First-principles data

Within r²SCAN+rVV10, tetragonal Ga2Te (P4/nmm) is found to have a net spin moment of 0.00 Bohr magnetons per atom.
Within r²SCAN, orthorhombic Mn2Rh2H (Cmce) is found to have a largest local moment of 3.72 Bohr magnetons, a volume magnetization μ0M of 1.78 T, a magnitude of the spin polarisation of the Fermi-level density of states of 59 % and an energy gain of the FM state over the most stable alternative spin configuration of 14 meV per magnetic atom.
Within r²SCANh, 4H-SrMnO3 (P6_3/mmc) is found to have an E_form of -2.57 eV atom⁻¹.
Within r²SCAN, hexagonal Ti3N (P6_222) is found to have a G-modulus of 109 GPa and an elastic modulus of 269 GPa.
rhombohedral SbF3 (R3m) was studied in r²SCAN+rVV10, where its E_form equals -2.50 eV atom⁻¹. In experiments on SbF3 (Ama2), the formation enthalpy is -216.6 kcal/mol (298 K).
tetragonal Sr2Pb2HoCu3O8 (P4/mmm) was studied in r²SCAN (remark: 4f moments left out), where its largest local moment equals 0.50 Bohr magnetons, its volume magnetization μ0M equals 0.00 T and its energy gain of the FM state over the most stable alternative spin configuration equals -68 meV per magnetic atom.
Within r²SCAN+rVV10, triclinic Cr2SiBi (P-1) is found to have a theoretical density of 8.01 g cm⁻³, a formation energy ΔEcp relative to the most competing phases of 97 meV atom⁻¹, a crystal binding energy relative to isolated atoms of 3.78 eV atom⁻¹ and a total density of states (TDOS) at EF of 0.48 per eV per atom.
Within r²SCAN+rVV10, monoclinic BSF (P2_1) (no spin) is found to have a theoretical density of 1.95 g cm⁻³ and a crystal binding energy relative to isolated atoms of 4.97 eV atom⁻¹.
Sc3Ni20P6 (Fm-3m) was studied in PBEsol+DMFT at 600 K with a fixed double counting, where its magnetic-ion PDOS normalized to the total DOS at the poorer DMFT gap edge (0 when the gap is absent or determined by a wide band) equals 0.00 %.
hexagonal CsAg(NO3)F (P-6m2) was studied in derived from DFT (r²SCAN), where its band gap of the r2SCAN starting point for G0W0 equals 2.26 eV.
Within HSE06 with spin-orbit coupling, orthorhombic LiCdBi (Pnma) is found to have a HSE06+SOC band gap of 0.00 eV and a signed inversion gap at the HSE06 level (positive if normal, negative if inverted) of -0.67 eV.
Within r²SCAN, rhombohedral Co7H(0001) surface (R-3m) is found to have a surface energy σ of 1.13 J/m².